Calculated properties

hybrid DFT (HSE06) run on Na2KCsTe2(10-10) surface (P-3m1, trigonal), 18.5 Å thin film finished: calculated minimum vertical band gap = 1.997 eV